PW91 run on ordered Ge0.5Sn2.5N4 in No. 6, +3% equibiaxial strain in (001) (remark: doubtful: it includes the strain energy of another functional's geometry) finished: strain energy = 9.722 meV atom⁻¹
DFT (PBEsol) run on zinc-blende cadmium monosulfide in No. 216, -1.5% equibiaxial strain in (110) finished: strain energy = 3.461 meV atom⁻¹, half-trace of the in-plane stress tensor (compression negative) = -1.321 GPa
PET-OMAD-S (machine-learned potential) run on ZrO2 (zirconium(IV) oxide) in No. 137, +2% equibiaxial strain in (110), other strain components zero finished: strain energy = 11.37 meV atom⁻¹, half-trace of the in-plane stress tensor (compression negative) = 7.702 GPa
CHGNet 0.3.0 (machine-learned potential) run on InSe (indium(II) selenide), isolated sheet, biaxial in-plane strain ε = +0.5% finished: strain energy = 0.173 meV atom⁻¹, average in-plane stress (tensile positive) = 0.148 N/m
MACE-MPA-0 (machine-learned potential) run on trigonal dititanium carbide in No. 166, -1% equibiaxial strain in (10-10) finished: strain energy = 2.371 meV atom⁻¹, half-trace of the in-plane stress tensor (compression negative) = -2.919 GPa
PET-OMat-S (machine-learned potential) run on AlVC2 in P3m1, -1% uniaxial strain along [0001] finished: strain energy = 0.805 meV atom⁻¹, longitudinal stress in uniaxial tension (+) or compression (−) = -2.334 GPa
CHGNet 0.3.0 (machine-learned potential) run on BaAg2SnS4 in I222, +2.25% shear strain between [100] and [010] finished: strain energy = 0.419 meV atom⁻¹, shear stress component = 0.236 GPa
DFT (PBEsol) run on wurtzite InAs in P63mc, +2% biaxial strain in the (0001) plane, other dimensions held finished: strain energy = 8.421 meV atom⁻¹, half-trace of the in-plane stress tensor (compression negative) = 2.453 GPa